Simulation summary

compound, space group, system, theory, remark, result
Cu, "Fm-3m, #225", "Si_Cu–Ti_Cu defect pair, supercell with 108 lattice sites", r²SCAN, "not checked against measurements; only an order of magnitude, with no vibrational entropy", log10 of the equilibrium association constant K = [XY]/([X][Y]) in dilute solution at 100 °C (pair and free-solute concentrations per host atom) 2.3; log10 of the equilibrium association constant K = [XY]/([X][Y]) in dilute solution at 400 °C (pair and free-solute concentrations per host atom) 1.9
the aqueous equilibrium [VO(H2O)5]²⁺ + C2H6O7P2²⁻ ⇌ [VO(C2H6O7P2)(H2O)3] + 2 H2O, -, "ligand, in any protonation state: 1-hydroxyethane-1,1-diphosphonate", r2SCAN-D4/SMD//B3LYP-D4 with no outer waters, the same calculation in ωB97M-V/SMD missed its lab check; the method's mean absolute error on like measurements is 10.1 log units, common logarithm of the equilibrium binding constant at 25 °C 20.1
gaseous MnEt(CO)4, -, name: tetracarbonyl(ethyl)manganese, PBE0-D3(BJ)//ωB97X-D3(BJ), not checked against measurements, adiabatic electron affinity including structural rearrangement of the anion 1.59 eV; VDE of the rearranged anion 2.48 eV
"strontium- and titanium-codoped wurtzite GaN, with 25% and 25% of cation sites occupied, respectively", -, "σ = 0, monodomain, single SQS configuration, Ga24Sr12Ti12N48", LDA, the same calculation in r2SCAN+rVV10 missed its lab check, "piezoelectric strain coefficient d33 11.5 pm/V; piezoelectric strain coefficient d31 -4.6 pm/V; piezoelectric strain coefficient d15 -5.3 pm/V; effective piezoelectric coefficient d33,f of a clamped film along c 6.74 pm/V"
wurtzite BeO, -, Ir_Be, r²SCAN, the spin is unsure, unpaired-spin count for q = +3 0.0; unpaired-spin count for q = +2 1; unpaired-spin count for q = +1 2; unpaired-spin count for q = -1 2; unpaired-spin count for q = -2 1; unpaired-spin count for q = -3 0.0
α-cristobalite SiO2(101) slab bearing 4.9 single silanols (≡Si-OH) per square nanometer of surface, -, "band of the Si-O stretch of OH bonded to Hf and Si (one mode per cell) at the reacting site after the step Ge-O-H* + Hf(NMe2)4 → Ge-O-Hf(NMe2)3* + HNMe2 (earlier: GeCl4 binds at O-H and loses Cl as HCl, then H2O replaces the grafted group's Cl with OH, releasing HCl (three times)), 1.6 nm² surface cell", r2SCAN+rVV10, such values missed their lab check in r2SCAN+rVV10; the product may have lower forms, harmonic frequency 880 1/cm; harmonic wavenumber after deuteration (H → D) 884 1/cm
Ru, "P63/mmc, #194", "Cu_Ru–S_Ru defect pair, supercell with 96 lattice sites", PBEsol on rescaled r2SCAN geometries, the same calculation in r2SCAN missed its lab check on indium's pairs in Cu and Ag, binding energy Eb in the most energetically favorable arrangement identified (positive values indicate attraction) 0.387 eV
AlN (aluminum nitride), -, "nearest-neighbor C_N–Zn_Al pair, charge -1, spin 1/2, about C3v symmetry, nucleus: N with 4 Al at 1.88 to 1.92 Å, 2.97 Å from the atom with the most spin, mean of 3 alike", HSE06, -, l = 1 component of the spin population in the atom's PAW sphere 0.023 electrons